Calculated properties

Within r²SCAN+rVV10, the reaction GeH3C4H9(g) → GeH2C4H9* + H* (dissociative adsorption) at neighbouring atoms of two dimers in one row (bare Si and bare Si) on (2×1) Si(001) at zero adsorbate coverage (simulation cell of area 2.36 nm²) is found to have a ZPE correction to the activation energy relative to the adsorbed state of -0.05 eV, a ZPE contribution to the barrier height measured from the separated reactants of -0.06 eV and a zero-point vibrational energy (ZPVE) correction to the adsorption energy prior to reaction of -0.01 eV.